Simulation summary

Ru (0001), bare, reaction [CHO2]* + HfCp(NMe2)3 → NMe2* + [CHO2]Hf(C5H5)(NMe2)2* (HfCp(NMe2)3 = (cyclopentadienyl)tris(dimethylamido)hafnium) at a full inhibitor layer of HCOOH (bound by HCOOH → CHO2* + ½ H2; 7.6 per nm²), less one molecule per cell,, 1.57 nm² periodic slab, gas held at 10 Pa | transition-state theory on optB88-vdW//r2SCAN+rVV10 (remark: not checked against measurements; with estimated vibrations) | log10 of the rate constant of the reaction from the adsorbed state in s⁻¹ (250 °C): -14.4
wz-CoO(0001) with 5.7 bridging OH nm⁻², as a model of the native oxide on cobalt, reaction [C5H7O2]* + MoCl5 → Cl* + [C5H7O2]MoCl4* at a full inhibitor layer of acetylacetone (enol) (bound by Hacac + OH* → C5H7O2* + H2O; 2.8 per nm²), 1.40 nm² periodic slab, gas held at 10 Pa | transition-state theory on r2SCAN+rVV10 (remark: not checked against measurements; from a constrained structure, not a true saddle; its electronic state is in doubt; the product can fall back, so it assumes a further step that takes 1 s; with estimated vibrations) | log10 of the net rate per site in s⁻¹, ignoring competing reactions (250 °C): -12.4 | log10 of the net rate per site in s⁻¹, ignoring competing reactions (400 °C): -9.6 | log10 of the net rate per site in s⁻¹, ignoring competing reactions (550 °C): -7.8